First-principles data

[PBE0-D3(BJ)//ωB97X-D3(BJ)] the gas-phase dissociative ionization e⁻ + NbI2 → NbI + I⁺ + 2 e⁻ (remark: not checked against measurements; includes a large, rough spin-orbit shift): thermochemical threshold at 0 K = 13.84 eV
[PBE0-D3(BJ)//ωB97X-D3(BJ)] the gas-phase dissociative electron attachment e⁻ + ZrF(NH2) → Zr(NH2) + F⁻ (remark: not checked against measurements; a ground state's spin is unsure): thermochemical threshold at 0 K = 3.50 eV
[PBE0-D3(BJ)//ωB97X-D3(BJ)] gas-phase dissociative ionization e⁻ + HfMeCl3 → HfCl3⁺ + CH3 + 2 e⁻ (remark: not checked against measurements): thermochemical threshold at 0 K = 11.06 eV
[r2SCAN-D4//ωB97X-D3(BJ)] gas-phase dissociative ionization e⁻ + Zn(SMe) → Zn + SMe⁺ + 2 e⁻ (remark: not checked against measurements): thermochemical threshold at 0 K = 10.19 eV
[PBE0-D3(BJ)//ωB97X-D3(BJ)] loss of Cl⁻ from IrClBr on gas-phase electron attachment to leave neutral IrBr (remark: not checked against measurements): thermochemical threshold at 0 K = 0.46 eV
[r2SCAN-D4//ωB97X-D3(BJ)] gas-phase Mo(CO)(N2)⁺ production via e⁻ + Mo(CO)2(N2) → Mo(CO)(N2)⁺ + CO + 2e⁻ (remark: not checked against measurements): thermochemical threshold at 0 K = 9.24 eV
[B2GP-PLYP-D3(BJ)//ωB97X-D3(BJ)] gas-phase dissociative electron attachment e⁻ + TaCl4(NMe2) → TaCl3(NMe2)⁻ + Cl (remark: not checked against measurements; a ground state's spin is unsure): thermochemical threshold at 0 K = 2.90 eV
[ωB97M-V//ωB97X-D3(BJ)] gas-phase dissociative electron attachment e⁻ + InMe2(dmae) → InMe(dmae)⁻ + CH3, dmae: 2-dimethylaminoethoxo (remark: not checked against measurements): thermochemical threshold at 0 K = 1.49 eV
[PBE0-D3(BJ)//ωB97X-D3(BJ)] the gas-phase dissociative ionization e⁻ + Bi(NMe2) → Bi + NMe2⁺ + 2 e⁻ (remark: not checked against measurements; a ground state's spin is unsure; the ion is taken intact, though it has a lower isomer): thermochemical threshold at 0 K = 10.22 eV
[B2GP-PLYP-D3(BJ)//ωB97X-D3(BJ)] e + NbO2F → O + NbOF+ + 2e (dissociative ionization, gas phase) (remark: not checked against measurements): thermochemical threshold at 0 K = 14.87 eV
[r2SCAN-D4//ωB97X-D3(BJ)] gas-phase reaction e + CFBr3 → CBr3 + F⁺ + 2e: thermochemical threshold at 0 K = 21.84 eV
[PBE0-D3(BJ)//ωB97X-D3(BJ)] the gas-phase dissociative ionization e⁻ + CoF → Co + F⁺ + 2 e⁻ (remark: not checked against measurements; a ground state's spin is unsure): thermochemical threshold at 0 K = 21.96 eV